DFT results

Crystal	Symmetry	Case	Functional	Remark	Result
clean (100)-oriented MgO surface	-	N atom (bonded to 2 C and Zr, and to Mg of the surface; one of 3 alike) of intact adsorbed ZrCp(NMe2)3, coverage 0.71 per nm²	r2SCAN ΔSCF on r2SCAN+rVV10 geometries	not checked against measurements; a bond of the surface opens	ΔEB(N 1s) vs. gas-phase CpZr[N(CH3)2]3 (N bonded to 2 C and Zr) -0.59 eV; initial-state part of the N 1s shift (relative to N bonded to 2 C and Zr in gaseous ZrCp(NMe2)3) 0.16 eV; final-state (screening) part of the N 1s shift (relative to N bonded to 2 C and Zr in gaseous ZrCp(NMe2)3) -0.75 eV
the reaction Ti(cyclo[CCHCHCHCH])Cl3* → TiCl3* + cyclo[CCHCHCHCH]* on Al-terminated γ-TiAl(110)	-	-	rev-vdW-DF2	this method puts whole depositions too far uphill	surface reaction energy ΔE, each adsorbate in its own cell 0.41 eV
am-InGaZnO₄	-	O atom (bonded to 2 In, 1 Ga and 1 Zn; 3.42 Å from the defect) at interstitial H (charge +1; as a hydroxyl; nearest metals Ga at 2.3 Å, In at 2.6 Å, Ga at 2.6 Å, Zn at 2.7 Å and Ga at 2.9 Å)	LAK on r2SCAN geometries	such values missed their lab check; a learned potential made the glass	¹⁷O NMR quadrupolar coupling parameter C_Q 1.89 MHz
GeAsSe	Pnna	substitutional phosphorus impurity at the selenium site (PSe), with the pure elements as reservoirs	rev-vdW-DF2 with HSE06 band edges	not checked against measurements	formation energy ΔEf with the Fermi level at the center of the bandgap 1.36 eV; preferred defect charge q with the electron chemical potential at mid-gap -1 e
the reaction CH3CH(CH3)NCHCHNH* → CH3CH(CH3)NCHCHN* + H* on Ni/Si-terminated NiSi(111)	-	-	rev-vdW-DF2	this method missed its lab check; the surface itself rearranges	transition-state energy relative to the adsorbed reactant 1.27 eV
oxidative addition RhCl(PF₃)₂(g) + HCl(g) → RhHCl₂(PF₃)₂(g)	-	-	ωB97X-D3(BJ)	-	Hirshfeld charge q_Rh in reactant 1 0.13 e; second reactant's reacting Cl–H bond length 1.28 Å; Cl–H Mayer bond order in the second reactant (reacting bond) 0.99; Hirshfeld (stockholder) charge of chlorine in the second reactant -0.13 e
Sb ad-cluster of 5 atoms on Ta(110)	-	lowest form found, unreacted with the surface	r2SCAN+rVV10	this method missed its lab check	per-atom dissociation energy of the supported cluster into isolated adatoms 0.00 eV; dissociation energy for loss of one atom as an isolated adatom 0.09 eV; energy released per atom on forming the adsorbed cluster from free gas-phase atoms (positive if exothermic) 4.73 eV; dissociation energy into adsorbed 3-atom and 2-atom clusters 0.09 eV
diamond cubic Si	Fd-3m	Mn on Si's site, charge 0, spin 3/2, about C3v symmetry, nucleus: Si with 4 Si at 2.35 to 2.37 Å, 3.84 Å from the atom with the most spin, mean of 6 alike	DD-PBE0 on HSE06 geometries	may be spin-contaminated; the isotropic part lacks core polarization	²⁹Si a_iso -3.72 MHz; A_dip(²⁹Si) (A∥ = A_iso + 2A_dip) 0.31 MHz
the fourth intermediate in the aqueous cleavage of the Si-H bond of Si(SiH3)(NH2)(OH)-H (a cluster model of silicon with nitrogen) by F⁻	-	3 further explicit waters, etchant at 1 mol/L, associative path; at this point: with the bond broken and a new group on the center	B3LYP-D4/C-PCM	-	Si-H bond distance (bond to the leaving group) 3.724 Å; new-bond length d(Si–F) 1.735 Å; entering group–reaction centre–leaving group bond angle 124 °
Na adatom on free-standing 1L 1H-WSe₂ with a V_W + 3V_Se defect complex of adjacent sites, cut from the upper face	-	where it lands from below	r2SCAN+rVV10	-	Na Bader charge 0.87 e; m_Hirshfeld(Na) 0.00 μ_B; net magnetic moment (spin) 1 μ_B; shortest Na-Se distance 3.01 Å; shortest Na-W distance 3.28 Å
ionization equilibrium [TeOF₂(OH)₃]⁻ ⇌ H⁺ + [TeO₂F₂(OH)₂]²⁻ in water	-	-	ωB97M-V/SMD//B3LYP-D4 with no outer waters and a literature proton hydration energy	this method missed its lab check; the method's mean absolute error on like measurements is 4.1 log units	acid ionization constant (pK_a) at 25 °C 10.6; standard reaction Gibbs energy at 25 °C 60.7 kJ mol⁻¹
native oxide of molybdenum, modeled as amorphous MoO₃ with 4.1 OH per nm²	-	reaction O-H* + Hf(MeCp)2Me(OMe) → O-Hf(MeCp)2Me* + MeOH (Hf(MeCp)2Me(OMe) = methoxo(methyl)bis(methylcyclopentadienyl)hafnium), 1.46 nm² cell, gas at 10 Pa	transition-state theory on r2SCAN+rVV10	this method missed its lab check on sticking probabilities; a lower, reacted state exists; an electron probably moves on adsorption; an upper limit; from a constrained structure, not a true saddle; one patch of a glass that a learned potential made; with estimated vibrations	Arrhenius activation energy referenced to the adsorbed state at 250 °C 0.12 eV; log10 of the pre-exponential factor for the reaction from the adsorbed state in s⁻¹ at 250 °C 11.1; log10(k/s⁻¹) from the adsorbed state at 250 °C 9.9
sinoite (disilicon dinitride oxide)	-	substitutional manganese impurity at the silicon site (MnSi), in its lowest form at each charge	HSE06 hybrid DFT	the supercell may bias an open shell's anisotropy; not checked against measurements	minimum principal component of the elastic dipole tensor for q = 0 (positive = expansive) 0.7 eV; middle principal value of the elastic dipole tensor Pij at q = 0 (positive = expands the crystal) 2.7 eV; P1 in the 0 charge state (elastic dipole principal values ordered P1 ≥ P2 ≥ P3, positive for dilatation of the crystal) 8.5 eV
an isolated pair of neutral Nb and Ir atoms	-	lowest electronic state found, classical scattering by the repulsive part of the potential, Ir striking Nb at rest, by laboratory energy	scalar-relativistic r2SCAN	not checked against measurements	cross-section for nuclear stopping at an energy of 307 eV 645 eV Å²; cross-section for nuclear stopping at an energy of 921 eV 1320 eV Å²; cross-section for nuclear stopping at an energy of 3069 eV 2640 eV Å²; cross-section for nuclear stopping at an energy of 9207 eV 4420 eV Å²
an interstitial H2 molecule in amorphous In-Ga-Zn oxide (In:Ga:Zn = 1:1:4)	-	mean over sites beside voids, Fermi level at the conduction band minimum, against H2 gas	HISS	a learned potential made the glass; not checked against measurements	formation energy of intact H₂ in charge state 0 0.16 eV
surface-bound AlCl₃ on aluminum-terminated θ-CuAl₂(001)	-	-	detailed balance with unit sticking on rev-vdW-DF2	this method missed its lab check on binding energies	common logarithm of the desorption rate coefficient k_des in s⁻¹ at 200 °C -2.4; common logarithm of the desorption rate coefficient k_des in s⁻¹ at 300 °C 0.8; common logarithm of the desorption rate coefficient k_des in s⁻¹ at 400 °C 3.0
gas-phase unimolecular decomposition of the RuI₃ cation to RuI₂ + I⁺	-	-	ωB97M-V//ωB97X-D3(BJ)	not checked against measurements; includes a large, rough spin-orbit shift; a ground state's spin is unsure	ΔE_diss(0 K) 2.97 eV
gas-phase dissociative ionization e⁻ + WF6(SMe2) → WF6⁺ + Me2S + 2 e⁻	-	-	r2SCAN-D4//ωB97X-D3(BJ)	not checked against measurements	0 K thermochemical threshold energy 13.95 eV
the gas-phase dissociation IrCp(C2H4)2⁻ → IrCp(C2H4)⁻ + C2H4	-	-	ωB97M-V//ωB97X-D3(BJ)	not checked against measurements; the ion is at best metastable	ΔE_diss(0 K) 0.61 eV
layered hexagonal (held flat) Al0.75Sc0.25N with Hf on 18.8% of the cation sites and compensating vacancies on 6.25% of the cation sites	-	stress-free, one quasi-random Al24Sc12Hf9N48 cell	HSE06 on r2SCAN+rVV10 geometries	not checked against measurements	energy relative to the wurtzite phase 21.6 meV per formula unit
H-WSTe/WSe₂ van der Waals bilayer with AbA CbC stacking (Janus monolayer on top, ordered S-W-Te upward)	-	sites lettered from the bottom, anions in capitals, strained to a common lattice	rev-vdW-DF2	not checked against measurements	valence band maximum with respect to the top-surface vacuum level -3.859 eV; conduction band minimum relative to the top vacuum level -3.268 eV
polar orthorhombic (Pca21) Hf0.5Zr0.5O2 with Gd on 6.25% of the cation sites, Sc on 6.25% of the cation sites and compensating vacancies on 3.12% of the O sites	-	stress-free, one quasi-random Hf14Zr14Gd2Sc2O62 cell, uniform polarization reversal with the polar and spacer layers swapping roles	r2SCAN+rVV10	not checked against measurements; the polar phase is strongly distorted	polarization switching barrier 38.1 meV per formula unit; total energy change on polarization reversal with the dopant configuration frozen 35.6 meV per formula unit; Psp (half the switching charge along c) 33.8 μC/cm²
Ruddlesden-Popper phase Sr₃Ti₂O₇ with 4 Ca substituted for Sr in a cell of 2 formula units	-	lowest arrangement found, stress-free, space group Cmc21, the ideal Ruddlesden-Popper cell's axes a ≤ b	DFT (PBEsol)	not checked against measurements; the cell is polar, so this may be a frozen ferroelectric's response; includes local shifts around the defects	ionic contribution to the polarization based on formal charges 15.6 μC/cm²
gaseous Fe(CO)4(CNMe)	-	name: tetracarbonyl(methyl isocyanide)iron	r2SCAN-D4//ωB97X-D3(BJ)	not checked against measurements; the double hybrid and the other functionals disagree	vertical ionization energy 7.85 eV; adiabatic ionization energy 7.31 eV; adiabatic electron affinity (AEA) with the anion as a loose complex of fragments 0.96 eV
hafnium zirconate	Pc	migration of the helium interstitial, an ordered alloy, path: the lowest for long-range travel within one plane, charge 0	r2SCAN meta-GGA	a rival form or path lies close; not checked against measurements	activation energy for migration under hydrostatic strain, volume change -1.5% 1.351 eV; activation energy for migration under hydrostatic strain, volume change +1.5% 1.432 eV; diffusion barrier at -2% equibiaxial strain in the (001) plane 1.135 eV; diffusion barrier at +2% equibiaxial strain in the (001) plane 1.630 eV; hopping barrier at ε = -1% under uniaxial stress σ ∥ [100] 1.398 eV; hopping barrier at ε = +1% under uniaxial stress σ ∥ [100] 1.397 eV
polar orthorhombic (Pca21) Hf0.5Zr0.5O2 with Sc on 3.12% of the cation sites and Ta on 3.12% of the cation sites	-	stress-free, one quasi-random Hf15Zr15ScTaO64 cell, uniform polarization reversal with the polar and spacer layers swapping roles	r2SCAN+rVV10	this method missed its lab check; another path to the same state is lower; real films switch at far lower fields	ideal coercive field from the steepest point of the switching energy profile, forward 15.6 MV/cm; backward intrinsic coercive field (maximum-slope estimate from the switching path) 16.1 MV/cm
bulk ZnO	P63mc	etch reaction ZnO(s) + 2 HCl(g) + DME(g) → ZnCl2(DME)(g) + H2O(g) (DME = 1,2-dimethoxyethane)	rev-vdW-DF2//r2SCAN+rVV10	only r2SCAN+rVV10 has a lab check's verdict	total reaction energy per atom removed -1.07 eV
a-SiO₂ (F coverage: 4.1 nm⁻²)	-	reaction RuO4 → RuO4* (with its Ru=O added across a bond of the surface's Si, which opens), 1.45 nm² cell, gas at 10 Pa	transition-state theory on r2SCAN+rVV10	this method missed its lab check on sticking probabilities; a higher saddle may lie on the way; an unconfirmed saddle; one patch of a glass that a learned potential made; the product is barely a minimum; the slab has a lower form; with estimated vibrations	log10(k_−1/s⁻¹) for the reverse step at 250 °C 12.6
bare α-Al2O3(0001)	-	Cl atom (bonded to Al of the surface) of reacted SiCl4 (split into Cl3Si (on Al and O) and Cl (on Al)), coverage 0.73 per nm²	r2SCAN+rVV10	other products may be lower	adsorbate–surface Cl–Al bond length 2.14 Å; height above the topmost non-hydrogen atom of the adsorbate-free surface 2.6 Å
molybdenum	Im3̄m	freestanding nanowire (growth direction [111], diameter 0.86 nm), 10 atoms per repeat	PBEsol on rescaled r2SCAN geometries	functionals differ widely on its moments	largest atomic moment, m_max 0.00 μ_B
second TS of H₃PO₄-promoted hydrolytic Si–N bond scission in aqueous Si(NH₂)₂(OH)-NH₂ (a molecular model of silicon nitride)	-	3 further explicit waters, etchant at 1 mol/L, associative path; at this point: 2 H transfers	B3LYP-D4/C-PCM	-	Si-N bond distance (bond to the leaving group) 1.933 Å; magnitude of the imaginary vibrational frequency 746 cm-1
AlMe3 adsorbed on bare 4H-SiC(11-20)	-	coverage 0.93 per nm², intact	r2SCAN+rVV10	-	distortion energy of the surface on adsorption 0.90 eV; ΔE_def of the adsorbate 4.49 eV; interaction term of the adsorption energy, with adsorbate and surface in their deformed geometries -8.69 eV; non-local van der Waals contribution to the adsorption energy -0.46 eV